{"formula": "otherwise H-covered 4H-SiC(11-20)", "case": "reaction H2O(g) → OH* + H* (dissociative adsorption; OH goes to the Si atom and H to the C atom) at two bonded surface atoms (bare Si and bare C), 1.07 nm² cell", "xc": "r2SCAN+rVV10", "O-Si distance at the transition state (a bond that the reaction forms) [Å]": 1.87, "H-C distance at the transition state (a bond that the reaction forms) [Å]": 1.76, "O-H distance at the transition state (a bond that the reaction breaks) [Å]": 1.09, "lower bound on the transition state's imaginary frequency [cm-1]": 624}
{"formula": "a-Si3N4 (F: 4.3 nm⁻², NH: 4.3 nm⁻²)", "case": "reaction Ru(tmm)(CO)3 → RuC7H6O3* (in which the surface's Si-N bond parts; Ru(tmm)(CO)3 = tricarbonyl(trimethylenemethane)ruthenium), supercell area of 1.16 nm²", "xc": "r2SCAN+rVV10", "remark": "one patch of a glass that a learned potential made; the slab has a lower form", "O-Si distance at the transition state (a bond that the reaction forms) [Å]": 2.06, "C-N distance at the transition state (a bond that the reaction forms) [Å]": 1.71, "Si-N distance at the transition state (a bond that the reaction breaks) [Å]": 1.86, "lower bound on the transition state's imaginary frequency [cm-1]": 275}
{"formula": "2×1-reconstructed clean Si(001)", "case": "reaction H2O(g) → OH* + H* (dissociative adsorption; OH goes to the Si atom and H to the Ge atom) at neighbouring atoms of two dimers in one row (bare Si and bare Ge), surface supercell of 2.36 nm²", "xc": "r2SCAN+rVV10", "O-Si distance at the transition state (a bond that the reaction forms) [Å]": 1.79, "H-Ge distance at the transition state (a bond that the reaction forms) [Å]": 1.82, "O-H distance at the transition state (a bond that the reaction breaks) [Å]": 1.33, "lower bound on the transition state's imaginary frequency [cm-1]": 1222}